{"compound": "trigonal ordered Hg0.5Zn0.5Te", "space_group": "P3m1, trigonal", "system": "neutral V_Hg center, periodic cell with 36 atoms", "method": "GGA-PBEsol", "mean radial displacement of the defect's first coordination shell (positive outward) [Å]": -0.335, "maximum host-atom displacement [Å]": 0.381}
{"compound": "trigonal Sn3Se2Te", "space_group": "P-3m1, trigonal", "system": "neutral V_Sn center (next to 3 Se and 3 Te), periodic cell with 24 atoms", "method": "GGA-PBEsol", "mean radial displacement of the defect's first coordination shell (positive outward) [Å]": -0.007, "maximum host-atom displacement [Å]": 0.209}
{"compound": "monoclinic CdZnW2O8", "space_group": "P2, monoclinic", "system": "neutral V_O center (site 2 of 4), periodic cell with 24 atoms", "method": "GGA-PBEsol", "mean radial displacement of the defect's first coordination shell (positive outward) [Å]": -0.195, "maximum host-atom displacement [Å]": 0.769}
{"compound": "rhombohedral ordered Sc0.8In0.2N", "space_group": "R-3m, rhombohedral", "system": "neutral V_N center (site 1 of 3), periodic cell with 30 atoms", "method": "GGA-PBE", "mean radial displacement of the defect's first coordination shell (positive outward) [Å]": 0.102, "maximum host-atom displacement [Å]": 0.106}
{"compound": "rhombohedral ordered Mg0.5Zn0.5O", "space_group": "R-3m, rhombohedral", "system": "neutral Mg_Zn center, periodic cell with 28 atoms", "method": "GGA-PBEsol", "mean radial displacement of the defect's first coordination shell (positive outward) [Å]": -0.022, "maximum host-atom displacement [Å]": 0.023}
{"compound": "luzonite-type In0.75Ga0.25As", "space_group": "P-43m, cubic", "system": "neutral V_In center, periodic cell with 32 atoms", "method": "DFT-LDA", "mean radial displacement of the defect's first coordination shell (positive outward) [Å]": -0.389, "maximum host-atom displacement [Å]": 0.404}
{"compound": "trigonal zinc tin arsenide", "space_group": "P3m1, trigonal", "system": "neutral V_Sn center, periodic cell with 36 atoms", "method": "GGA-PBE", "mean radial displacement of the defect's first coordination shell (positive outward) [Å]": -0.255, "maximum host-atom displacement [Å]": 0.341}
{"compound": "orthorhombic LiCuO", "space_group": "Cmme, orthorhombic", "system": "neutral V_O center, periodic cell with 24 atoms", "method": "GGA-PBE", "mean radial displacement of the defect's first coordination shell (positive outward) [Å]": -0.130, "maximum host-atom displacement [Å]": 0.239}
{"compound": "Si4GeC3", "space_group": "P-43m", "system": "neutral Ge-on-Si antisite, 32-atom cell", "method": "GGA-PBEsol", "mean radial displacement of the defect's first coordination shell (positive outward) [Å]": 0.077, "maximum host-atom displacement [Å]": 0.084}
{"compound": "rhombohedral Sc3InAlN5", "space_group": "R3m, rhombohedral", "system": "neutral V_N center (site 5 of 5), periodic cell with 30 atoms", "method": "GGA-PBE", "mean radial displacement of the defect's first coordination shell (positive outward) [Å]": 0.104, "maximum host-atom displacement [Å]": 0.134}
{"compound": "orthorhombic ordered Ge0.875Si0.125", "space_group": "Pmm2, orthorhombic", "system": "neutral V_Ge center (site 1 of 5), +3% biaxial strain in the (100) plane (cubic {110}), 32-atom supercell", "method": "GGA-PBEsol", "mean radial displacement of the defect's first coordination shell (positive outward) [Å]": -0.193, "maximum host-atom displacement [Å]": 0.409}
{"compound": "monoclinic Hf3ZrS5Se3", "space_group": "Pm, monoclinic", "system": "neutral V_Se center (site 3 of 3), periodic cell with 36 atoms", "method": "r²SCAN+D3(BJ)", "mean radial displacement of the defect's first coordination shell (positive outward) [Å]": 0.335, "maximum host-atom displacement [Å]": 0.371}
{"compound": "GaB5As6", "space_group": "Pmm2", "system": "neutral Ga-on-As antisite (site 3 of 4), 24-atom cell", "method": "r²SCAN", "mean radial displacement of the defect's first coordination shell (positive outward) [Å]": 0.056, "maximum host-atom displacement [Å]": 0.069}
{"compound": "trigonal MoWS3Se", "space_group": "P3m1, trigonal", "system": "neutral V_S center (site 4 of 6), periodic cell with 36 atoms", "method": "PBE+D3(BJ)", "mean radial displacement of the defect's first coordination shell (positive outward) [Å]": -0.004, "maximum host-atom displacement [Å]": 0.067}
{"compound": "tetragonal TiRuO4", "space_group": "P-421m, tetragonal", "system": "neutral V_Ru center, periodic cell with 24 atoms", "method": "GGA-PBE", "mean radial displacement of the defect's first coordination shell (positive outward) [Å]": 0.139, "maximum host-atom displacement [Å]": 0.218}
{"compound": "rhombohedral ordered Ge1.5Si1.5N4", "space_group": "R-3m, rhombohedral", "system": "neutral Ge_Si center (4-fold site), periodic cell with 28 atoms", "method": "GGA-PBE", "mean radial displacement of the defect's first coordination shell (positive outward) [Å]": 0.071, "maximum host-atom displacement [Å]": 0.082}
{"compound": "rhombohedral ScIn3AlN5", "space_group": "R3m, rhombohedral", "system": "neutral V_N center (site 2 of 5), periodic cell with 30 atoms", "method": "r²SCAN", "mean radial displacement of the defect's first coordination shell (positive outward) [Å]": -0.112, "maximum host-atom displacement [Å]": 0.128}
{"compound": "HgBa2CuO4", "space_group": "P4/mmm", "system": "neutral Ba vacancy, 32-atom cell", "method": "r²SCAN", "mean radial displacement of the defect's first coordination shell (positive outward) [Å]": 0.165, "maximum host-atom displacement [Å]": 0.198}
{"compound": "perovskite barium zirconium sulfide", "space_group": "Pnma, orthorhombic", "system": "neutral V_S center (next to 1 Zr), periodic cell with 40 atoms", "method": "r²SCAN", "mean radial displacement of the defect's first coordination shell (positive outward) [Å]": 0.267, "maximum host-atom displacement [Å]": 0.273}
{"compound": "orthorhombic ordered Zr1.5Ti0.5N", "space_group": "Amm2, orthorhombic", "system": "neutral V_N center (next to 2 Ti and 4 Zr), periodic cell with 24 atoms", "method": "GGA-PBE", "mean radial displacement of the defect's first coordination shell (positive outward) [Å]": 0.059, "maximum host-atom displacement [Å]": 0.138}
{"compound": "orthorhombic GaAl5AsP5", "space_group": "Pmm2, orthorhombic", "system": "neutral P_Al center (next to 4 P), periodic cell with 24 atoms", "method": "GGA-PBE", "mean radial displacement of the defect's first coordination shell (positive outward) [Å]": 0.034, "maximum host-atom displacement [Å]": 0.054}
{"compound": "TaNbCN", "space_group": "P3m1", "system": "neutral N vacancy, 36-atom cell", "method": "GGA-PBEsol", "mean radial displacement of the defect's first coordination shell (positive outward) [Å]": 0.031, "maximum host-atom displacement [Å]": 0.033}
{"compound": "tetragonal Zr2Ge2PCl", "space_group": "P4mm, tetragonal", "system": "neutral Cl_P center, periodic cell with 24 atoms", "method": "GGA-PBE", "mean radial displacement of the defect's first coordination shell (positive outward) [Å]": 0.106, "maximum host-atom displacement [Å]": 0.106}
{"compound": "trigonal Pt2CuAl6", "space_group": "P-3m1, trigonal", "system": "neutral Pt_Al center (next to 6 Al, 3 Cu and 1 Pt), periodic cell with 36 atoms", "method": "r²SCAN", "mean radial displacement of the defect's first coordination shell (positive outward) [Å]": -0.022, "maximum host-atom displacement [Å]": 0.149}
{"compound": "orthorhombic ZrTa2C3", "space_group": "Immm, orthorhombic", "system": "neutral V_C center (site 2 of 2), periodic cell with 30 atoms", "method": "r²SCAN", "mean radial displacement of the defect's first coordination shell (positive outward) [Å]": 0.081, "maximum host-atom displacement [Å]": 0.121}
{"compound": "cubic ordered Mg0.75Cd0.25O", "space_group": "Pm-3m, cubic", "system": "neutral V_Mg center, periodic cell with 32 atoms", "method": "GGA-PBEsol", "mean radial displacement of the defect's first coordination shell (positive outward) [Å]": 0.174, "maximum host-atom displacement [Å]": 0.176}
{"compound": "ScTaInC", "space_group": "P63mc", "system": "neutral Sc vacancy, under +0.8% of biaxial strain in the (0001) plane, 32-atom cell", "method": "GGA-PBEsol", "mean radial displacement of the defect's first coordination shell (positive outward) [Å]": 0.088, "maximum host-atom displacement [Å]": 0.091}
{"compound": "tetragonal PbTiO3", "space_group": "P4mm", "system": "neutral Pb-on-Ti antisite, 30-atom cell", "method": "GGA-PBEsol", "mean radial displacement of the defect's first coordination shell (positive outward) [Å]": 0.159, "maximum host-atom displacement [Å]": 0.258}
{"compound": "tetragonal Si2CGe", "space_group": "P-4m2, tetragonal", "system": "neutral C_Ge center, periodic cell with 32 atoms", "method": "GGA-PBE", "mean radial displacement of the defect's first coordination shell (positive outward) [Å]": -0.351, "maximum host-atom displacement [Å]": 0.356}
{"compound": "orthorhombic strontium bromide", "space_group": "Pnma, orthorhombic", "system": "neutral Br_Sr center, periodic cell with 24 atoms", "method": "GGA-PBE", "mean radial displacement of the defect's first coordination shell (positive outward) [Å]": 0.092, "maximum host-atom displacement [Å]": 0.411}
{"compound": "tetragonal ordered Mg0.75Cd0.25Cu2", "space_group": "P-4m2, tetragonal", "system": "neutral Cu_Mg center (next to 12 Cu and 4 Mg), periodic cell with 24 atoms", "method": "r²SCAN", "mean radial displacement of the defect's first coordination shell (positive outward) [Å]": -0.036, "maximum host-atom displacement [Å]": 0.114}
{"compound": "Ga2AlPAs2", "space_group": "Imm2", "system": "neutral Ga-on-Al antisite, 30-atom cell", "method": "GGA-PBEsol", "mean radial displacement of the defect's first coordination shell (positive outward) [Å]": -0.004, "maximum host-atom displacement [Å]": 0.008}